Simulation summary

HSE06 hybrid DFT predicts that SrBr2 (P42/mnm) has a volumetric mass density of 3.451 g/cm³, an average distance from each atom to its closest neighbor of 3.063 Å, a cell length a of 7.126 Å, a lattice parameter c of 4.689 Å and a mean Sr-site bond distance (CN = 6) of 3.065 Å. In the lab, SrBr2 (P4/n) shows a density of 4216 kg/m³ (297 K).
r2SCAN meta-GGA predicts that InAl5N6 (P31m) has a volumetric mass density of 4.149 g/cm³, an average distance from each atom to its closest neighbor of 1.904 Å, a cell length a of 5.498 Å, a lattice parameter c of 5.101 Å and a mean In-site bond distance (CN = 4) of 2.144 Å.
N12 predicts that barium metaniobate (Pbam, #55) has an enthalpy of formation of -2.9 eV per atom.
r2SCAN+rVV10 gives orthorhombic germanium telluride (biaxial ε_∥ = +1%, (001) plane) a lowest zone-center optical phonon frequency (negative if imaginary) of 24.59 1/cm.
HSE06 hybrid DFT gives ordered Al0.25Ga0.75Te (Pm-3m, #221) (remark: doubtful) an alloy formation enthalpy from the Fm-3m parent compounds GaTe and AlTe of -10.93 meV atom⁻¹.
r2SCAN meta-GGA gives ordered HfTa0.5Nb1.5N3 (R32, #155) a calculated band gap E_g of 0.0 eV.
GGA-PBEsol gives GaAlB2Sb4 (Pmm2) (+3% biaxial strain in the (001) plane, other dimensions held) a lowest zone-center optical phonon frequency (negative if imaginary) of 65.66 1/cm.
MGGAC gives corundum vanadium sesquioxide (biaxial ε_∥ = -3%, (10-10) plane) a net magnetization of 0.8 μB/atom.
PET-MAD-S 1.6 (machine-learned potential) predicts that RuPdGa2 (P4/mmm) (remark: without LO-TO splitting) has a highest phonon wavenumber at q = 0 (without LO–TO splitting) of 242 1/cm.
RPA@r2SCAN gives LiRhPdZn (F-43m, #216) an enthalpy of formation of -0.4 eV per atom.
r2SCAN+D3(BJ) predicts that La4AsPCl4 (C2/m, #12) has an enthalpy of formation of -2.3 eV per atom.
BEEF-vdW predicts that Mo2TaNbC4 (Pmmm) has a volume per atom of 11 A^3/atom.
r2SCAN meta-GGA gives NiCuTe (F-43m, #216) (ε_biax = -3% in the (001) plane, all other strains zero) an average distance from each atom to its closest neighbor of 2.472 Å, a minimum first-shell coordination distance d_min of Ni of 2.472 Å and a longest Ni bond length in the first coordination shell of 2.472 Å.
rVV10 gives TeAsBr (P63mc) a lowest zone-center optical phonon frequency (negative if imaginary) of 25.30 1/cm.
evGW0@r2SCAN gives Cu2NiSiO4 (P2/m, #10) (-0.8% [001] uniaxial strain) a calculated band gap E_g of 2.8 eV.
GGA-PBEsol gives alpha′-Ag3In a density of electronic states g(E) within roughly 0.2 eV on either side of the Fermi level of 0.295 states/eV per atom and a mean Fermi velocity ⟨v_F⟩ of 12.24 10⁵ m/s.